PBEsol+D3(BJ) gives neutral Ga_As (site 3 of 3) in GaAl5P3As3 (Pm, monoclinic) (supercell of 24 atoms) a theoretical ε(lowest unoccupied) − ε(highest occupied) of 0.000 eV.

HSE06+D3(BJ) gives neutral V_Bi (site 1 of 2) in Bi2Sb4SeTe8 (P3m1, trigonal) (supercell of 45 atoms) a theoretical ε(lowest unoccupied) − ε(highest occupied) of 0.000 eV.

HSE06 hybrid DFT gives Ga_Sb (11-fold site) in Li2Sb (P-62c, hexagonal) (substitution level 1/12) (remark: doubtful: the moment doesn't fit the electron count, so bands are partly filled on this k-mesh) a theoretical ε(lowest unoccupied) − ε(highest occupied) of 0.000 eV, a net spin magnetic moment per cell of 1.5 μB and a largest on-site spin moment of 0.269 μB.

MS-PBEl predicts that a neutral Ge-on-Sn antisite (next to 3 S and 3 Se) in SnGeSSe3 (P3m1) (36-atom cell) has a theoretical ε(lowest unoccupied) − ε(highest occupied) of 0.124 eV.

HSE06 hybrid DFT predicts that Au substituting for Ti in ilmenite NiTiO3 (R-3) (1 in 8) has a theoretical ε(lowest unoccupied) − ε(highest occupied) of 0.985 eV, a net spin magnetic moment per cell of 15 μB and a largest on-site spin moment of 1.719 μB.

PBEsol+D3(BJ) gives neutral V_Mg (next to 1 S and 3 Te) in Mg2Zn2S3Te (P3m1, trigonal) (supercell of 32 atoms) a theoretical ε(lowest unoccupied) − ε(highest occupied) of 0.000 eV.

HISS gives a two-dimensional (2D) nanosheet of tantalum diselenide a theoretical ε(lowest unoccupied) − ε(highest occupied) of 0.000 eV.

HSE06 hybrid DFT predicts that Si_As (site 1 of 2) in CaAsSe3 (P1, triclinic) (substitution level 1/6) has a theoretical ε(lowest unoccupied) − ε(highest occupied) of 1.021 eV, a net spin magnetic moment per cell of 1 μB and a largest on-site spin moment of 0.202 μB.

HSE06 hybrid DFT predicts that neutral V_Ge (site 1 of 6) in SnGe11 (P-4m2, tetragonal) (supercell of 24 atoms) has a theoretical ε(lowest unoccupied) − ε(highest occupied) of 0.000 eV.

HSE06 hybrid DFT predicts that P substituting for O (site 1 of 4) in La2TaNbO8 (P2) (6.25% P) has a theoretical ε(lowest unoccupied) − ε(highest occupied) of 1.248 eV, a net spin magnetic moment per cell of 1 μB and a largest on-site spin moment of 0.399 μB.

DFT-LDA gives Pb_Sn in CdSnPSb (P1, triclinic) (substitution level 1/10) a theoretical ε(lowest unoccupied) − ε(highest occupied) of 0.047 eV.

r2SCAN meta-GGA gives Er_Mg in lithium niobate-type magnesium metatitanate (substitution level 1/8) a theoretical ε(lowest unoccupied) − ε(highest occupied) of 0.039 eV.

HSE06 hybrid DFT predicts that Bi_Zn in LaInZnTe3 (Cmcm, orthorhombic) (substitution level 1/6) has a theoretical ε(lowest unoccupied) − ε(highest occupied) of 0.000 eV.

r²SCAN-L predicts that Bi substituting for Se (site 1 of 4) in TiSn2S2Se4 (Cm) (1 in 12) has a theoretical ε(lowest unoccupied) − ε(highest occupied) of 0.000 eV.

DFT (PBEsol) predicts that I_Te (site 1 of 3) in Pb3SnSeTe3 (R3m, rhombohedral) (substitution level 1/12) has a theoretical ε(lowest unoccupied) − ε(highest occupied) of 0.000 eV.

HSE06 hybrid DFT predicts that As substituting for O in corundum-type In2O3 (R-3c) (1 in 24) has a theoretical ε(lowest unoccupied) − ε(highest occupied) of 1.120 eV, a net spin magnetic moment per cell of 1 μB and a largest on-site spin moment of 0.395 μB.

DFT (PBEsol) gives Mg_In (site 6 of 7) in In7P4As2Sb (Imm2, orthorhombic) (substitution level 1/14) a theoretical ε(lowest unoccupied) − ε(highest occupied) of 0.000 eV.

DFT (PBEsol) gives N_S (site 2 of 4) in SrB2S4 (Cc, monoclinic) (substitution level 1/24) a theoretical ε(lowest unoccupied) − ε(highest occupied) of 0.365 eV.

HSE06 hybrid DFT predicts that Ti substituting for In (site 1 of 4) in In4Ga2PAs5 (P1) (1 in 12) has a theoretical ε(lowest unoccupied) − ε(highest occupied) of 0.932 eV, a net spin magnetic moment per cell of 1 μB and a largest on-site spin moment of 0.886 μB.

HSE06 hybrid DFT gives Al_Ga (8-fold site) in Ti4VGa3 (I4/mmm, tetragonal) (substitution level 1/12) a theoretical ε(lowest unoccupied) − ε(highest occupied) of 0.000 eV.

HSE06 hybrid DFT gives a neutral Mg interstitial in Mg2Cd4S5Se (Cm) (36-atom cell) a theoretical ε(lowest unoccupied) − ε(highest occupied) of 0.414 eV and a largest on-site spin moment of 0.000 μB.

DD-RSH-CAM predicts that Te_I (site 3 of 3) in CuInBrI3 (P1, triclinic) (substitution level 1/15) has a theoretical ε(lowest unoccupied) − ε(highest occupied) of 2.462 eV, a net spin magnetic moment per cell of 1 μB and a largest on-site spin moment of 0.605 μB.

r2SCAN meta-GGA gives neutral V_Ge (site 1 of 3) in SnGe (P2_1, monoclinic) (supercell of 24 atoms) a theoretical ε(lowest unoccupied) − ε(highest occupied) of 0.000 eV.

HSE06 hybrid DFT predicts that Ru3Te8 (R-3, rhombohedral) has a theoretical ε(lowest unoccupied) − ε(highest occupied) of 0.000 eV.

r²SCAN+D3(BJ) predicts that Ge_Ga (site 2 of 4) in Ga2SeS (P-6m2, hexagonal) (substitution level 1/24) has a theoretical ε(lowest unoccupied) − ε(highest occupied) of 0.000 eV.

GW (G0W0 from r²SCAN) gives C_N (4-fold site) in LaTaN2O (Pmc2_1, orthorhombic) (substitution level 1/16) a theoretical ε(lowest unoccupied) − ε(highest occupied) of 0.694 eV.

DFT (PBEsol) gives Ge substituting for As in In4P3As (Pmm2) (1 in 4) a theoretical ε(lowest unoccupied) − ε(highest occupied) of 0.000 eV.

DD-RSH-CAM predicts that P_S (site 2 of 3) in Cd3HgS3Te (Pmm2, orthorhombic) (substitution level 1/12) has a theoretical ε(lowest unoccupied) − ε(highest occupied) of 0.000 eV.

HSE06 hybrid DFT gives Cd_V in ilmenite-type CuVO3 (R-3, rhombohedral) (substitution level 1/8) a theoretical ε(lowest unoccupied) − ε(highest occupied) of 0.839 eV, a net spin magnetic moment per cell of 3 μB and a largest on-site spin moment of 0.715 μB.

AM05 gives Nb_In (10-fold site) in tetragonal indium monotelluride (I4/mcm, tetragonal) (substitution level 1/16) a theoretical ε(lowest unoccupied) − ε(highest occupied) of 0.000 eV.

DFT (PBEsol) predicts that In_Hg (site 1 of 3) in Hg5Zn2Te7 (F222, orthorhombic) (substitution level 1/10) (remark: doubtful: it relaxed to a cell whose proportions differ from the given one's by over 8%) has a theoretical ε(lowest unoccupied) − ε(highest occupied) of 0.000 eV.

HSE06 hybrid DFT predicts that Mo_Se in beta-indium monoselenide (substitution level 1/16) has a theoretical ε(lowest unoccupied) − ε(highest occupied) of 0.000 eV, a net spin magnetic moment per cell of 2 μB and a largest on-site spin moment of 1.767 μB.